First-principles data

* Cs2HgNa2Sb2 (R-3m): DFT (LDA) (remark: doubtful) directional harmonic mean hole mass ⟨1/mh*⟩⁻¹ 1.026 m_e
* AgTiZr (I4mm), -1% [100] uniaxial strain: TM volume 19 A^3/atom